Q: What does r2SCAN+rVV10 give for orthorhombic CsSmMnSe₃ [#63] (300 K)?
A: The intragranular κ_lat along the a axis (grain size 100 nm) is 1.8 W/(m K), the κ_L along b in a single 100 nm grain is 0.47 W/(m K) and the κ_L along c in a single 100 nm grain is 1.1 W/(m K).

Q: What does r2SCAN meta-GGA give for tetragonal CaLaAlO₄ [#107] (300 K)?
A: The intragranular κ_lat along the a axis (grain size 100 nm) is 5.8 W/(m K), the κ_L along b in a single 100 nm grain is 5.8 W/(m K) and the κ_L along c in a single 100 nm grain is 3.0 W/(m K).

Task: estimate the r2SCAN meta-GGA result for Sr3ZnPtO6 [R-3c] (at 300 K).
Answer: intragranular κ_lat along the a axis (grain size 100 nm) 1.6 W/(m K), κ_L along b in a single 100 nm grain 1.6 W/(m K) and κ_L along c in a single 100 nm grain 2.8 W/(m K)

Q: What does r2SCAN+U give for monoclinic Mg₂NiNb₂O₈ [#15] (600 K)?
A: The intragranular κ_lat along the a axis (grain size 100 nm) is 2.3 W/(m K), the κ_L along b in a single 100 nm grain is 2.8 W/(m K) and the κ_L along c in a single 100 nm grain is 3.3 W/(m K).

Q: What does r2SCAN+U give for rhombohedral LiMn₃(HSeO₃)₆(SeO₃)₂ [#148] (300 K)?
A: The intragranular κ_lat along the a axis (grain size 100 nm) is 1.2 W/(m K), the κ_L along b in a single 100 nm grain is 1.2 W/(m K) and the κ_L along c in a single 100 nm grain is 1.0 W/(m K).

Q: What does r2SCAN meta-GGA give for tetragonal HoPO₄ [#141] (600 K)?
A: The intragranular κ_lat along the a axis (grain size 100 nm) is 4.9 W/(m K), the κ_L along b in a single 100 nm grain is 4.9 W/(m K) and the κ_L along c in a single 100 nm grain is 6.1 W/(m K).

Q: What does r2SCAN+rVV10 give for tetragonal SiTe₂ [#122] (600 K)?
A: The intragranular κ_lat along the a axis (grain size 100 nm) is 1.2 W/(m K), the κ_L along b in a single 100 nm grain is 1.2 W/(m K) and the κ_L along c in a single 100 nm grain is 1.4 W/(m K).

Q: What does r2SCAN meta-GGA give for tetragonal InO [#139] (600 K)?
A: The intragranular κ_lat along the a axis (grain size 100 nm) is 7.5 W/(m K), the κ_L along b in a single 100 nm grain is 7.5 W/(m K) and the κ_L along c in a single 100 nm grain is 4.9 W/(m K).